Relaxed structures from a DFT study of an O vacancy near the interface of amorphous Al2O3 on bixbyite In2O3(001)

They can include metastable forms and reference structures, such as a clean host or a free molecule. Learned potentials proposed many of the starting structures, and made any amorphous part.

A periodic cell (Al88In96O275, charge +1, net moment 1 μB), relaxed in HSE06:
459
Lattice="10.1571 10.1571 0 -10.1571 10.1571 0 0 0 26.5713" pbc="T T T"
O -0.578 13.383 -0.002
O -3.718 3.995 0.174
O -3.721 14.147 0.175
O 1.937 14.687 0.245
O 1.942 4.503 0.257
O -6.295 9.492 0.364
O 3.859 9.497 0.362
In -7.487 7.781 0.948
In 2.676 7.781 0.931
In -2.291 2.694 1.113
In 0.081 4.954 1.081
In -2.552 7.76 1.143
In 7.607 7.762 1.142
In 0.193 9.843 1.054
In -2.296 12.845 1.114
In 0.073 15.121 1.07
In 0.203 19.999 1.078
In 2.703 2.796 1.238
In -4.873 10.734 1.249
In 5.289 10.734 1.231
In 2.707 12.985 1.199
In -4.812 5.446 1.26
In 5.35 5.435 1.264
O -0.861 1.243 2.106
O 1.203 6.431 2.148
O -3.845 9.097 2.133
O 6.307 9.097 2.136
O -0.851 11.4 2.104
O -5.977 14.221 2.247
O 4.183 14.218 2.24
O 1.177 16.587 2.151
O -6.162 6.799 2.329
O 3.99 6.824 2.36
O -8.456 9.171 2.419
O 1.703 9.186 2.414
O -1.423 4.133 2.483
O -3.367 6.347 2.524
O -1.079 8.666 2.478
O 3.648 11.538 2.521
O -1.431 14.301 2.478
O -3.372 16.507 2.532
O -1.103 18.829 2.493
O -6.502 11.508 2.555
O -3.666 11.89 2.632
O 6.481 11.887 2.623
O 1.363 3.633 2.686
O 1.366 13.779 2.673
In 2.643 5.237 3.329
In -2.34 10.283 3.327
In 7.797 10.285 3.326
In 2.637 15.397 3.313
In 0.486 7.756 3.642
In -0.189 2.662 3.677
In 5.508 7.741 3.658
In -4.641 7.766 3.665
In 4.913 12.84 3.748
In -0.214 12.859 3.67
In 0.473 17.919 3.655
In -5.25 12.838 3.765
In 2.546 10.45 3.91
In -7.497 10.31 3.992
In -2.37 5.225 4.054
In -2.37 15.389 4.065
O 1.333 1.694 4.837
O -1.035 6.807 4.806
O -6.153 8.725 4.757
O 1.311 11.9 4.848
O -3.721 13.843 4.826
O 6.434 13.825 4.832
O -1.067 16.981 4.814
O 3.647 4.133 4.918
O 1.734 6.375 4.896
O -3.368 9.185 4.854
O 6.645 9.197 4.866
O -1.408 11.429 4.868
O 8.717 11.409 4.875
O 3.657 14.244 4.911
O 1.727 16.503 4.883
O -3.833 6.43 5.228
O 6.311 6.446 5.249
O -8.903 9.104 5.211
O 1.394 9.129 5.19
O 4.06 11.359 5.22
O -0.958 4.029 5.252
O -6.065 11.489 5.28
O -0.963 14.201 5.26
In 0.153 0.488 6.224
In -2.37 2.712 6.24
In 2.679 2.694 6.232
In 0.138 5.568 6.237
In -7.483 7.774 6.216
In -2.404 7.777 6.207
In 7.741 7.777 6.232
In -4.929 9.965 6.209
In 0.156 10.659 6.231
In -2.384 12.853 6.232
In 2.683 12.861 6.244
In -4.942 15.045 6.243
In 5.222 15.053 6.243
In 0.153 15.746 6.229
In 2.613 7.729 6.3
In 5.277 10.04 6.303
O -0.944 9.111 7.149
O 1.267 4.044 7.21
O -6.061 6.43 7.193
O 4.093 6.441 7.197
O -3.813 11.516 7.178
O 6.35 11.562 7.212
O 1.267 14.202 7.208
O -0.99 19.279 7.172
O -6.508 9.198 7.543
O 3.661 9.193 7.461
O -1.034 1.729 7.637
O -3.358 4.137 7.562
O -1.428 6.365 7.553
O -3.737 8.752 7.618
O -8.443 11.432 7.586
O 1.73 11.43 7.575
O -1.031 11.88 7.637
O -3.361 14.279 7.557
O -1.429 16.521 7.558
O 1.333 16.971 7.642
O 1.319 6.788 7.678
O 6.423 8.776 7.657
O -6.13 13.82 7.675
O 4.028 13.81 7.669
In -2.402 10.325 8.4
In 7.784 10.342 8.436
In 2.681 15.403 8.439
In 2.688 5.213 8.458
In 0.501 2.696 8.776
In -5.29 7.794 8.753
In -0.221 7.784 8.776
In 4.88 7.779 8.759
In -4.582 12.857 8.783
In 0.498 12.864 8.772
In 5.576 12.889 8.807
In -0.204 17.939 8.768
In -2.386 5.253 9.102
In -7.475 10.319 9.11
In 2.679 10.326 9.105
In -2.384 15.397 9.098
O -3.741 6.829 9.835
O 6.422 6.818 9.835
O -1.041 3.666 9.869
O 1.338 8.762 9.868
O -1.428 9.214 9.918
O 8.738 9.21 9.936
O -3.361 11.443 9.934
O 6.797 11.455 9.945
O -6.139 11.887 9.93
O 4.019 11.886 9.925
O -1.041 13.821 9.869
O 1.333 18.914 9.886
O 1.708 4.118 9.989
O 3.64 6.385 9.954
O 1.711 14.284 9.978
O 3.638 16.545 9.957
O -3.783 4.077 10.311
O -0.965 6.435 10.331
O -6.068 9.153 10.313
O 4.089 9.155 10.271
O 1.258 11.52 10.343
O -3.786 14.222 10.3
O -0.962 16.589 10.327
O 1.257 1.359 10.356
In -2.369 2.719 11.295
In 0.139 4.88 11.31
In -4.91 5.616 11.287
In 5.254 5.603 11.287
In -7.472 7.823 11.303
In -2.435 7.798 11.281
In 2.684 7.822 11.295
In 7.731 7.791 11.283
In 0.122 10.004 11.301
In -4.962 10.691 11.327
In 5.196 10.692 11.326
In 2.682 12.843 11.349
In -2.375 12.871 11.285
In 0.14 15.038 11.307
In 0.128 20.156 11.314
In -7.475 12.834 11.357
O -3.863 9.144 12.222
O 6.289 9.142 12.213
O -6.023 14.198 12.165
O 4.134 14.198 12.162
O 1.24 6.432 12.34
O 1.237 16.587 12.347
O -0.981 1.373 12.377
O -0.981 11.529 12.37
O -1.403 4.125 12.637
O -3.357 6.372 12.599
O -1.058 8.776 12.62
O 1.686 9.194 12.643
O -3.739 11.971 12.631
O 6.418 11.971 12.632
O -1.405 14.279 12.634
O -3.356 16.526 12.598
O -1.061 18.931 12.631
O 1.354 3.652 12.747
O -6.127 6.876 12.68
O 4.031 6.879 12.671
O -8.474 9.19 12.658
O 1.353 13.807 12.741
O -6.533 11.463 12.842
O 3.625 11.461 12.831
In 2.737 5.273 13.383
In -2.483 10.29 13.43
In 7.673 10.289 13.43
In 2.736 15.429 13.384
In 0.391 7.75 13.785
In 0.392 17.904 13.793
In -0.163 2.728 13.92
In -4.637 7.745 13.931
In 5.518 7.743 13.928
In -5.237 12.886 13.863
In -0.164 12.886 13.915
In 4.919 12.887 13.861
In -2.285 15.466 14.149
In -2.286 5.311 14.15
In -7.591 10.213 14.285
In 2.565 10.215 14.278
O 3.818 4.241 14.806
O -1.239 6.986 14.849
O 3.815 14.395 14.805
O -3.167 8.952 14.87
O 6.986 8.95 14.868
O -1.241 17.14 14.854
O -5.984 9.048 14.981
O 4.17 9.05 14.976
O 1.058 1.402 15.071
O -3.441 3.568 15.085
O 1.059 11.561 15.066
O -3.44 13.726 15.085
O -4.042 6.14 15.244
O 6.114 6.14 15.242
O 2.147 6.275 15.246
O -1.48 11.281 15.195
O 8.675 11.279 15.197
O -4.354 11.399 15.206
O 5.802 11.399 15.204
O 2.146 16.432 15.248
O -0.817 4.161 15.326
O -0.815 14.317 15.325
O 1.104 8.898 15.422
O 1.105 19.052 15.431
Al -2.903 12.157 15.79
Al 7.252 12.157 15.789
Al -2.152 8.066 15.943
Al 8.001 8.066 15.943
Al -0.016 0.167 16.087
Al -5.375 10.29 16.086
Al -0.014 10.325 16.084
Al 4.78 10.289 16.084
O -6.817 11.309 16.244
O 3.339 11.31 16.241
Al -4.127 4.738 16.254
Al 3.054 4.919 16.281
Al -4.129 14.895 16.253
Al 3.054 15.077 16.281
O 1.598 3.857 16.411
O 1.599 14.016 16.412
Al 1.919 2.08 16.72
Al 0.052 4.762 16.716
Al 1.67 7.282 16.667
Al 1.919 12.239 16.718
Al 0.053 14.921 16.716
Al 1.67 17.441 16.668
O -1.013 9.055 16.912
O -1.017 19.211 16.913
O -5.527 14.249 17.116
O 4.63 14.25 17.116
O 0.107 6.494 17.186
O 0.108 16.652 17.187
O -2.696 4.873 17.394
O -3.088 7.602 17.356
O 7.063 7.601 17.355
O -2.697 15.031 17.393
O 0.64 1.066 17.524
O 0.642 11.223 17.521
O 2.85 6.11 17.637
O -4.581 9.896 17.584
O 5.572 9.895 17.584
O -2.851 12.215 17.558
O 7.303 12.215 17.557
O 2.852 16.27 17.638
O 1.464 8.488 18.017
O 1.463 18.646 18.019
O -0.394 3.93 18.313
O -0.393 14.089 18.313
Al -2.16 3.471 18.412
Al -2.565 6.319 18.4
Al -0.293 8.134 18.353
Al -2.159 13.63 18.413
Al -2.567 16.477 18.399
Al -0.294 18.291 18.354
O 2.455 2.77 18.462
O 2.455 12.928 18.462
Al -4.297 8.297 18.575
Al 5.857 8.296 18.575
Al -5.984 13.359 18.558
Al 4.172 13.36 18.558
Al -3.646 10.971 18.718
Al 6.509 10.971 18.717
O -6.01 7.993 18.973
O 4.144 7.989 18.973
Al 1.099 3.581 19.347
Al -7.557 8.708 19.345
Al 2.6 8.707 19.345
Al -9.395 10.857 19.265
Al 0.763 10.858 19.263
Al 1.1 13.739 19.349
Al 3.37 6.221 19.39
O -3.945 6.593 19.399
O 6.213 6.593 19.401
O -1.253 6.951 19.445
O -5.144 11.972 19.381
O 5.011 11.973 19.381
Al 3.377 16.383 19.39
O -1.256 17.109 19.444
O -3.333 9.408 19.595
O 6.821 9.408 19.594
O -0.414 9.534 19.599
O -0.415 19.691 19.601
O -3.221 3.906 19.723
O 4.293 4.566 19.653
O -3.22 14.063 19.725
O 4.292 14.725 19.653
O -7.697 10.414 19.763
O 2.46 10.415 19.761
O -2.437 11.602 20.048
O 7.718 11.601 20.045
O 0.302 2.186 20.158
O 0.302 12.343 20.158
O 1.889 4.864 20.258
O 2.116 7.317 20.297
O 1.89 15.017 20.267
O 2.119 17.472 20.295
Al -4.212 5.311 20.594
Al -4.213 15.469 20.595
Al -1.914 9.831 20.653
Al 8.241 9.832 20.652
Al -6.226 11.174 20.774
Al 3.93 11.176 20.773
Al -3.67 12.725 20.918
Al 6.486 12.725 20.916
O -5.868 6.264 21.212
O 4.288 6.263 21.212
Al -1.588 6.782 21.248
Al -1.591 16.94 21.247
Al 3.684 4.246 21.411
Al 3.682 14.406 21.411
Al -0.901 2.264 21.547
Al -0.901 12.42 21.547
O -7.059 12.637 21.509
O 3.097 12.638 21.512
Al 1.67 6.161 21.633
Al 1.669 16.322 21.632
O -2.847 5.678 21.735
O -4.626 11.388 21.737
O 5.53 11.387 21.736
O -2.848 15.836 21.736
O -2.255 8.371 21.794
O 7.899 8.371 21.794
O -6.416 9.503 21.782
O 3.739 9.501 21.779
O -4.71 14.106 21.788
O 5.446 14.107 21.786
O -0.098 6.12 21.994
O -0.976 10.692 22.012
O 9.18 10.692 22.012
O -0.101 16.278 21.989
O -2.401 2.946 22.108
O -2.401 13.102 22.111
Al -6.168 7.722 22.19
Al 3.99 7.721 22.19
O 0.144 3.39 22.488
O 0.144 13.548 22.487
O 2.493 4.675 22.694
O 2.497 14.836 22.702
Al 1.821 2.861 22.805
Al 1.822 13.02 22.809
O 2.406 7.349 22.862
O 2.402 17.513 22.858
O -8.659 11.137 22.952
O 1.497 11.138 22.957
Al -3.213 4.244 23.08
Al -3.216 14.4 23.082
Al -7.214 10.165 23.208
Al 2.941 10.162 23.205
Al -3.213 8.306 23.333
Al 6.943 8.307 23.334
Al 0.01 0.09 23.4
Al -0.188 4.958 23.39
Al 0.009 10.245 23.402
Al -0.19 15.117 23.387
O -4.93 7.734 23.482
O 5.226 7.735 23.484
Al -4.427 11.358 23.479
Al 5.732 11.357 23.478
O 0.123 8.585 23.965
O -3.258 10.031 23.978
O 6.901 10.031 23.981
O 0.121 18.746 23.964
O -6.043 11.087 24.134
O 4.114 11.084 24.13
O -1.714 4.695 24.161
O -4.025 5.389 24.183
O -3.993 12.896 24.176
O 6.167 12.894 24.173
O -1.715 14.853 24.161
O -4.024 15.55 24.184
O -2.202 7.407 24.439
O -2.204 17.568 24.443
Al 1.765 7.71 24.533
Al 1.765 17.871 24.534
O 1.64 3.159 24.59
O 0.865 5.885 24.558
O 1.637 13.323 24.591
O 0.856 16.049 24.552
O -7.653 9.361 24.661
O 2.505 9.357 24.66
O -0.665 1.062 24.784
O -0.67 11.217 24.785
Al -5.322 6.363 24.89
Al 4.833 6.361 24.893
Al 2.318 4.862 25.141
Al 2.322 15.038 25.127
Al -2.651 5.832 25.239
Al -2.65 15.991 25.237
O 4.102 4.598 25.297
O 4.103 14.755 25.301
Al -0.698 7.791 25.398
Al -2.235 10.513 25.373
Al 7.929 10.512 25.373
Al -0.694 17.951 25.398
O 3.143 6.831 25.467
O 3.142 16.983 25.451
Al 0.465 2.26 25.576
Al 0.459 12.422 25.57
Al -4.899 13.437 25.578
Al 5.266 13.444 25.573
Al 3.223 10.645 25.748
Al -6.931 10.641 25.756
O -4.126 6.731 26.292
O 6.024 6.728 26.301
O 0.881 8.094 26.342
O -1.541 9.159 26.318
O 8.622 9.161 26.324
O 0.883 18.247 26.339
O -5.946 12.174 26.442
O 4.217 12.176 26.43
O -1.36 6.356 26.542
O -8.571 11.341 26.538
O -3.21 11.318 26.532
O 1.586 11.345 26.527
O 6.953 11.319 26.53
O -1.365 16.514 26.542
O -0.575 3.225 26.568

A periodic cell (Al88In96O275), relaxed in HSE06:
459
Lattice="10.1571 10.1571 0 -10.1571 10.1571 0 0 0 26.5713" pbc="T T T"
O -0.583 13.391 -0.002
O -3.72 3.998 0.172
O -3.723 14.161 0.174
O 1.932 4.493 0.255
O 1.931 14.673 0.255
O -6.295 9.489 0.36
O 3.857 9.493 0.352
In 2.66 7.775 0.918
In -7.49 7.785 0.956
In -2.301 2.686 1.124
In 0.068 4.946 1.081
In -2.548 7.764 1.147
In 0.195 9.851 1.063
In -2.3 12.858 1.123
In 0.068 15.126 1.084
In 0.189 19.994 1.089
In 2.704 2.788 1.24
In 7.57 7.758 1.199
In 2.704 12.974 1.22
In -4.807 5.446 1.267
In 5.342 5.444 1.287
In -4.874 10.733 1.25
In 5.282 10.719 1.25
O -0.865 1.24 2.11
O 1.149 6.424 2.14
O -3.848 9.097 2.131
O -0.852 11.412 2.101
O 1.189 16.593 2.149
O 6.283 9.104 2.186
O -5.97 14.186 2.243
O 4.185 14.217 2.241
O -6.155 6.802 2.33
O 3.935 6.765 2.269
O -8.455 9.175 2.42
O 1.701 9.178 2.401
O -1.429 4.127 2.487
O -3.362 6.349 2.526
O -1.086 8.678 2.474
O 3.65 11.531 2.532
O -1.437 14.314 2.485
O -1.098 18.824 2.498
O -6.498 11.494 2.555
O -3.664 11.889 2.631
O 6.484 11.894 2.629
O -3.436 16.535 2.583
O 1.363 3.622 2.68
O 1.364 13.794 2.68
In 2.642 5.237 3.3
In -2.337 10.29 3.328
In 7.798 10.279 3.348
In 2.647 15.402 3.316
In 0.481 7.758 3.638
In -0.185 2.666 3.683
In -4.635 7.769 3.668
In -0.199 12.856 3.68
In 0.48 17.921 3.659
In 5.331 7.818 3.781
In -5.247 12.839 3.769
In 4.918 12.84 3.755
In 2.616 10.374 3.937
In -7.492 10.313 3.998
In -2.362 5.229 4.061
In -2.386 15.414 4.07
O 1.347 1.701 4.841
O -1.043 6.816 4.804
O -6.146 8.726 4.761
O 1.341 11.874 4.83
O -3.714 13.833 4.831
O 6.443 13.832 4.835
O -1.038 16.976 4.819
O 3.656 4.141 4.916
O 1.728 6.354 4.867
O -3.364 9.19 4.853
O 6.752 9.223 4.913
O -1.4 11.428 4.867
O 8.741 11.431 4.878
O 3.664 14.259 4.912
O 1.742 16.509 4.884
O -3.831 6.436 5.231
O -8.894 9.109 5.214
O 1.361 9.114 5.185
O 4.087 11.393 5.24
O -0.947 4.042 5.258
O 6.348 6.44 5.292
O -6.057 11.49 5.282
O -0.957 14.201 5.257
In 0.163 0.496 6.227
In -2.36 2.715 6.24
In 2.691 2.708 6.23
In 0.168 5.588 6.223
In 2.731 7.728 6.187
In -7.476 7.776 6.218
In -2.396 7.78 6.207
In 7.763 7.783 6.231
In -4.921 9.968 6.21
In 0.173 10.648 6.216
In -2.371 12.853 6.229
In 2.694 12.854 6.231
In -4.921 15.046 6.245
In 5.229 15.054 6.242
In 0.162 15.743 6.226
In 5.297 10.019 6.282
O 1.277 4.054 7.213
O -6.05 6.433 7.197
O 4.125 6.428 7.221
O -0.947 9.117 7.152
O -3.802 11.513 7.18
O 6.361 11.559 7.213
O 1.279 14.2 7.204
O -0.959 19.283 7.189
O -6.501 9.2 7.546
O 3.683 9.198 7.48
O -1.024 1.735 7.644
O -3.348 4.142 7.563
O -1.404 6.369 7.552
O 1.369 6.826 7.624
O -3.732 8.752 7.619
O -8.43 11.441 7.589
O 1.737 11.43 7.574
O -1.019 11.878 7.632
O -3.343 14.267 7.568
O -1.408 16.52 7.567
O 1.348 16.969 7.646
O 6.444 8.777 7.677
O -6.12 13.819 7.677
O 4.037 13.813 7.669
In 2.697 5.239 8.443
In -2.387 10.325 8.395
In 7.793 10.34 8.433
In 2.692 15.4 8.434
In -0.182 7.786 8.748
In 0.515 2.706 8.771
In -5.282 7.794 8.75
In 4.889 7.787 8.759
In -4.571 12.858 8.778
In 0.509 12.86 8.762
In 5.587 12.885 8.797
In -0.191 17.939 8.768
In -2.369 5.256 9.095
In -7.467 10.323 9.108
In 2.696 10.319 9.091
In -2.374 15.399 9.096
O -3.729 6.829 9.832
O 6.431 6.817 9.843
O -1.028 3.669 9.872
O 1.35 8.762 9.874
O -1.411 9.212 9.913
O 8.748 9.213 9.945
O -3.35 11.441 9.936
O -6.128 11.888 9.933
O 4.031 11.888 9.927
O -1.028 13.819 9.87
O 1.344 18.917 9.89
O 1.723 4.129 9.985
O 3.648 6.389 9.966
O 6.81 11.456 9.95
O 1.721 14.284 9.977
O 3.647 16.544 9.958
O -3.771 4.078 10.308
O -0.945 6.441 10.321
O -6.059 9.154 10.314
O 4.099 9.158 10.289
O 1.271 11.518 10.34
O -3.776 14.221 10.305
O -0.951 16.591 10.334
O 1.266 1.364 10.358
In -2.361 2.722 11.29
In 0.151 4.885 11.303
In -4.899 5.615 11.28
In 5.261 5.605 11.283
In -7.463 7.824 11.3
In -2.418 7.799 11.267
In 2.696 7.825 11.297
In 7.74 7.792 11.281
In 0.133 10.002 11.292
In -4.95 10.692 11.323
In 5.208 10.694 11.322
In -7.465 12.841 11.349
In 2.691 12.841 11.342
In -2.365 12.871 11.281
In 0.15 15.036 11.303
In 0.135 20.158 11.311
O -3.852 9.143 12.217
O 6.299 9.143 12.219
O -6.013 14.199 12.169
O 4.144 14.2 12.163
O 1.247 6.433 12.345
O 1.246 16.586 12.347
O -0.973 1.375 12.38
O -0.97 11.529 12.369
O -1.393 4.129 12.636
O -3.346 6.376 12.594
O -1.05 8.777 12.618
O 1.691 9.194 12.648
O -3.729 11.97 12.633
O 6.427 11.973 12.636
O -1.396 14.279 12.635
O -3.349 16.528 12.602
O -1.053 18.933 12.636
O 1.364 3.654 12.746
O -6.119 6.877 12.68
O 4.038 6.879 12.68
O -8.467 9.189 12.66
O 1.363 13.807 12.741
O -6.527 11.466 12.843
O 3.63 11.465 12.836
In 2.745 5.275 13.382
In -2.471 10.289 13.423
In 7.681 10.289 13.429
In 2.745 15.429 13.38
In 0.397 7.752 13.783
In 0.398 17.903 13.791
In -0.155 2.732 13.915
In -4.628 7.75 13.921
In 5.525 7.746 13.927
In -5.231 12.888 13.858
In -0.158 12.887 13.911
In 4.925 12.889 13.857
In -2.281 5.314 14.145
In -2.281 15.466 14.147
In -7.587 10.216 14.281
In 2.569 10.218 14.277
O 3.826 4.246 14.809
O 3.822 14.401 14.808
O -1.235 6.988 14.851
O -3.163 8.957 14.869
O 6.99 8.954 14.872
O -1.236 17.139 14.856
O -5.98 9.05 14.978
O 4.173 9.051 14.978
O 1.06 1.402 15.071
O -3.438 3.57 15.085
O 1.062 11.561 15.068
O -3.438 13.727 15.085
O -4.037 6.143 15.24
O 6.12 6.144 15.246
O 2.145 6.275 15.247
O -1.478 11.281 15.196
O 8.677 11.279 15.201
O -4.355 11.404 15.209
O 5.801 11.403 15.208
O 2.145 16.433 15.247
O -0.814 4.162 15.324
O -0.813 14.315 15.325
O 1.107 8.898 15.425
O 1.108 19.051 15.433
Al -2.902 12.157 15.788
Al 7.254 12.157 15.789
Al -2.152 8.068 15.942
Al 8.003 8.063 15.944
Al -0.016 0.166 16.086
Al -5.375 10.291 16.085
Al -0.013 10.325 16.084
Al 4.781 10.291 16.086
Al -4.129 4.74 16.248
O -6.819 11.307 16.247
O 3.339 11.311 16.247
Al 3.054 4.921 16.281
Al -4.13 14.896 16.251
Al 3.053 15.08 16.28
O 1.599 3.858 16.41
O 1.6 14.017 16.412
Al 1.918 2.079 16.72
Al 0.053 4.764 16.714
Al 1.669 7.285 16.665
Al 1.919 12.239 16.719
Al 0.052 14.921 16.715
Al 1.667 17.444 16.667
O -1.013 9.056 16.913
O -1.015 19.21 16.914
O -5.527 14.25 17.119
O 4.631 14.253 17.117
O 0.107 6.495 17.187
O 0.107 16.651 17.189
O -2.699 4.877 17.392
O -3.091 7.605 17.354
O 7.066 7.603 17.358
O -2.699 15.031 17.394
O 0.639 1.065 17.524
O 0.64 11.225 17.523
O 2.849 6.113 17.636
O -4.585 9.896 17.584
O 5.573 9.896 17.585
O -2.853 12.214 17.557
O 7.302 12.216 17.558
O 2.849 16.272 17.637
O 1.462 8.491 18.017
O 1.46 18.646 18.023
O -0.397 3.93 18.308
O -0.396 14.088 18.31
Al -2.163 3.474 18.41
Al -2.567 6.322 18.398
Al -0.294 8.136 18.354
Al -2.163 13.63 18.413
Al -2.568 16.476 18.402
Al -0.296 18.29 18.356
O 2.452 2.769 18.46
O 2.453 12.929 18.462
Al -4.302 8.297 18.575
Al 5.855 8.296 18.577
Al -5.988 13.358 18.56
Al 4.171 13.361 18.558
Al -3.65 10.972 18.719
Al 6.508 10.971 18.719
O -6.015 7.993 18.975
O 4.142 7.991 18.973
Al 1.094 3.581 19.344
Al -7.559 8.709 19.349
Al 2.598 8.709 19.345
Al -9.399 10.856 19.265
Al 0.76 10.86 19.264
Al 1.096 13.741 19.346
Al 3.358 6.218 19.392
O -3.948 6.594 19.397
O 6.209 6.593 19.401
O -1.257 6.955 19.444
O -5.15 11.97 19.381
O 5.009 11.973 19.38
Al 3.361 16.378 19.393
O -1.257 17.109 19.447
O -3.337 9.409 19.594
O 6.818 9.408 19.597
O -0.417 9.537 19.6
O -0.42 19.691 19.602
O -3.225 3.906 19.721
O 4.287 4.565 19.655
O -3.224 14.063 19.724
O 4.288 14.725 19.653
O -7.702 10.416 19.762
O 2.457 10.417 19.76
O -2.444 11.603 20.048
O 7.715 11.601 20.048
O 0.297 2.186 20.155
O 1.879 4.873 20.243
O 0.298 12.347 20.158
O 1.882 15.03 20.25
O 2.11 7.319 20.294
O 2.113 17.477 20.301
Al -4.216 5.314 20.593
Al -4.217 15.471 20.597
Al -1.918 9.834 20.654
Al 8.237 9.831 20.658
Al -6.231 11.174 20.778
Al 3.928 11.177 20.775
Al -3.673 12.727 20.921
Al 6.483 12.726 20.917
O -5.873 6.265 21.212
O 4.283 6.264 21.211
Al -1.594 6.785 21.249
Al -1.594 16.941 21.252
Al 3.684 4.245 21.413
Al 3.684 14.405 21.411
Al -0.906 2.262 21.547
O -7.064 12.637 21.509
O 3.094 12.64 21.508
Al 1.663 6.162 21.63
Al -0.902 12.425 21.552
Al 1.664 16.321 21.637
O -2.851 5.68 21.73
O -4.631 11.39 21.739
O 5.527 11.389 21.737
O -2.851 15.835 21.735
O -2.262 8.375 21.793
O 7.895 8.371 21.798
O -6.424 9.504 21.781
O 3.735 9.504 21.777
O -4.713 14.107 21.788
O 5.444 14.108 21.784
O -0.106 6.119 21.99
O -0.979 10.696 22.011
O 9.176 10.692 22.014
O -0.105 16.278 21.995
O -2.406 2.946 22.109
O -2.404 13.105 22.114
Al -6.177 7.722 22.194
Al 3.985 7.722 22.192
O 0.137 3.392 22.481
O 0.14 13.553 22.489
O 2.483 4.677 22.68
O 2.49 14.837 22.685
Al 1.813 2.863 22.806
Al 1.818 13.026 22.809
O 2.395 7.356 22.853
O 2.394 17.514 22.863
O -8.668 11.137 22.953
O 1.494 11.143 22.951
Al -3.221 4.243 23.084
Al -3.218 14.402 23.091
Al -7.225 10.162 23.21
Al 2.937 10.166 23.204
Al -3.221 8.311 23.335
Al 6.938 8.307 23.342
Al 0.001 0.089 23.41
Al -0.195 4.957 23.389
Al 0.006 10.251 23.404
Al -0.198 15.12 23.398
O -4.938 7.742 23.481
O 5.221 7.739 23.481
Al -4.434 11.36 23.483
Al 5.729 11.358 23.482
O 0.113 8.589 23.955
O -3.261 10.037 23.98
O 6.898 10.034 23.983
O 0.106 18.746 23.976
O -6.051 11.085 24.131
O 4.109 11.087 24.127
O -1.723 4.697 24.159
O -4.032 5.398 24.175
O -3.999 12.898 24.178
O 6.158 12.9 24.172
O -1.723 14.858 24.17
O -4.03 15.554 24.181
O -2.209 7.41 24.434
O -2.21 17.567 24.449
Al 1.755 7.712 24.527
Al 1.749 17.869 24.543
O 1.627 3.165 24.585
O 0.855 5.884 24.551
O 1.635 13.327 24.59
O 0.858 16.043 24.555
O -7.662 9.358 24.663
O 2.498 9.36 24.655
O -0.674 1.062 24.79
O -0.671 11.227 24.782
Al -5.33 6.36 24.895
Al 4.826 6.353 24.899
Al 2.313 4.872 25.148
Al 2.318 15.039 25.146
Al -2.661 5.837 25.239
O 4.094 4.59 25.288
O 4.099 14.752 25.298
Al -2.667 15.995 25.257
O 3.129 6.817 25.441
Al -0.705 7.795 25.394
Al -2.236 10.521 25.376
Al 7.92 10.511 25.386
Al -0.717 17.96 25.424
O 3.133 16.978 25.456
Al 0.461 2.263 25.581
Al 0.458 12.43 25.577
Al -4.901 13.439 25.586
Al 5.259 13.437 25.583
Al -6.937 10.639 25.757
Al 3.222 10.647 25.751
O -4.134 6.729 26.29
O 6.018 6.726 26.298
O 0.876 8.091 26.323
O -1.542 9.165 26.315
O 8.601 9.163 26.342
O 0.875 18.246 26.343
O -5.946 12.169 26.439
O 4.208 12.175 26.434
O -1.372 6.361 26.535
O -8.573 11.341 26.535
O -3.212 11.328 26.531
O 1.581 11.347 26.527
O 6.934 11.326 26.528
O -0.589 3.223 26.567
O -1.382 16.524 26.564
